{"compound": "Bi₆Se₅", "space_group": "C2/m", "method": "PBEsol", "mean bond length between the Bi site and its 5 nearest neighbours [Å]": 3.057}